Calculated properties

hexagonal gallium mononitride, Mn_{Ga}–In_{Ga}, charge 0, spin 2, about Cs symmetry, nucleus: Ga with 4 N at 1.94 to 1.96 Å, 3.13 Å from the atom with the most spin, mean of 2 alike by r²SCAN on HSE06 geometries (remark: the isotropic part lacks core polarization; in a test radical the isotropic part was over 25% off the all-electron value) -> ⁶⁹Ga isotropic hyperfine coupling 12.4 MHz, ⁶⁹Ga anisotropic hyperfine parameter b (A∥ = a + 2b) 0.72 MHz